WPt$_{3}$ (I4/mmm), P = 5 GPa by MACE-MPA-0 (machine-learned potential) => lowest optical phonon at the zone centre (negative if imaginary) 100.5 cm⁻¹
KLiTe (P-6m2) by SevenNet-0 (machine-learned potential) => lowest optical phonon at the zone centre (negative if imaginary) 79.27 cm⁻¹
La$_{3}$P$_{2}$Te (Immm) by MACE-MPA-0 (machine-learned potential) => lowest optical phonon at the zone centre (negative if imaginary) 67.97 cm⁻¹
1T-HfSe2 (P-3m1), -0.8% uniaxial strain along [11-20] by PET-OMAD-S+D3(BJ) (machine-learned potential) => lowest optical phonon at the zone centre (negative if imaginary) 107.0 cm⁻¹
Mg2YSi2 (P4/mmm) by WC => lowest optical phonon at the zone centre (negative if imaginary) 146.0 cm⁻¹
Sc$_{6}$CoNi$_{3}$Zn$_{2}$ (I4mm), (001) biaxial strain, ε = -0.8% by r²SCAN => lowest optical phonon at the zone centre (negative if imaginary) 85.68 cm⁻¹
ScZr2Al (P4/mmm) by LDA => lowest optical phonon at the zone centre (negative if imaginary) 116.0 cm⁻¹
InP$_{3}$Sb$_{4}$ (Cm), lattice parameters set to InB$_{3}$Sb$_{4}$ values by GGA-PBEsol => lowest optical phonon at the zone centre (negative if imaginary) 44.04 cm⁻¹
AgKH$_{2}$ (R3m) by vdW-DF3-opt2 => lowest optical phonon at the zone centre (negative if imaginary) -506.4 cm⁻¹
TiPt$_{4}$Al (Cmmm) by EAM (force field) (remark: doubtful: it relaxed to a cell whose proportions differ from the given one's by over 8%) => lowest optical phonon at the zone centre (negative if imaginary) 80.16 cm⁻¹
VMoPd (P4/nmm) by GGA-PBEsol => lowest optical phonon at the zone centre (negative if imaginary) 100.0 cm⁻¹
KBeAs (P$\bar{6}$m2), lattice parameters set to KBeP values by HSE06 => lowest optical phonon at the zone centre (negative if imaginary) 115.9 cm⁻¹